{"formula": "Na2BaSrAs2", "sg": "No. 115", "xc": "PBEsol", "electron band mass [m0]": 0.18}
{"formula": "Li3H3As2", "sg": "No. 6", "xc": "N12", "electron band mass [m0]": 0.65}
{"formula": "Ag2CoBr4", "sg": "I-42m", "xc": "PBEsol+U", "remark": "doubtful", "electron band mass [m0]": 6.92}
{"formula": "CdB2GeO6", "sg": "R-3", "xc": "r2SCAN", "electron band mass [m0]": 0.48}
{"formula": "As2GeO5", "sg": "No. 36", "xc": "PBEsol", "electron band mass [m0]": 0.76}
{"formula": "Rb2SeBr4I2", "sg": "C2/m", "xc": "HSE06", "remark": "doubtful", "electron band mass [m0]": 0.36}
{"formula": "YCuHfS4", "sg": "Imma", "xc": "r2SCAN", "remark": "doubtful: the gap is so narrow that the bands may be inverted", "electron band mass [m0]": 0.21}
{"formula": "NaCaCdSb", "sg": "F-43m", "xc": "PBEsol+D3(BJ)", "remark": "doubtful: the gap is so narrow that the bands may be inverted", "electron band mass [m0]": 0.17}
{"formula": "AgAcPb2Se4", "sg": "I4/mmm", "xc": "TASK", "electron band mass [m0]": 0.18}
{"formula": "K2AgOI", "sg": "No. 123", "xc": "r2SCAN", "electron band mass [m0]": 0.33}
{"formula": "Au3TaSSe3", "sg": "R3m", "xc": "r2SCAN", "electron band mass [m0]": 0.20}
{"formula": "Ba2TlNbO6", "sg": "No. 225", "xc": "SCAN", "electron band mass [m0]": 0.32}
{"formula": "K2TeI6", "sg": "No. 225", "xc": "HSE06", "electron band mass [m0]": 0.29}
{"formula": "LaGaSe2", "sg": "No. 11", "xc": "r2SCAN", "electron band mass [m0]": 0.54}
{"formula": "As4Se3SBr4", "sg": "No. 8", "xc": "LDA", "electron band mass [m0]": 0.22}
{"formula": "CdZn3S2Se2", "sg": "Amm2", "xc": "LDA", "electron band mass [m0]": 0.11}
{"formula": "MgHg2S3", "sg": "Cc", "xc": "PBEsol", "electron band mass [m0]": 0.09}
{"formula": "LuAl3O6", "sg": "R3", "xc": "mBEEF", "electron band mass [m0]": 0.42}
{"formula": "Rb2NaRhI4Br2", "sg": "No. 12", "xc": "PBEsol", "remark": "doubtful", "electron band mass [m0]": 0.84}
{"formula": "In4AlN5", "sg": "No. 160", "xc": "HISS", "electron band mass [m0]": 0.16}
{"formula": "Cs2SCl6", "sg": "Fm-3m", "xc": "PBEsol", "electron band mass [m0]": 0.63}
{"formula": "RbKSeS", "sg": "P3m1", "xc": "r2SCAN", "electron band mass [m0]": 0.41}
{"formula": "AgSeO3", "sg": "No. 11", "xc": "mBEEF", "electron band mass [m0]": 1.76}
{"formula": "Zn5Se4Te", "sg": "R3m", "xc": "PBEsol", "electron band mass [m0]": 0.08}
{"formula": "Cs2TeS2", "sg": "No. 36", "xc": "r2SCAN", "remark": "doubtful", "electron band mass [m0]": 0.61}
{"formula": "CsRbPbZn2S4", "sg": "Cm", "xc": "mTASK", "electron band mass [m0]": 0.49}
{"formula": "LuInN2", "sg": "No. 141", "xc": "r2SCAN", "electron band mass [m0]": 0.16}
{"formula": "MgSb2", "sg": "No. 33", "xc": "HLE17", "remark": "doubtful", "electron band mass [m0]": 0.57}
{"formula": "CdHg2Zn3Te6", "sg": "No. 25", "xc": "PBEsol", "electron band mass [m0]": 0.03}
{"formula": "Ba3TiZr2O9", "sg": "No. 164", "xc": "PBEsol", "electron band mass [m0]": 0.60}
{"formula": "GeSn2S6", "sg": "No. 148", "xc": "r2SCAN+D3(BJ)", "electron band mass [m0]": 0.43}
{"formula": "MoWO4Cl4", "sg": "No. 6", "xc": "SCAN+rVV10", "remark": "doubtful", "electron band mass [m0]": 1.10}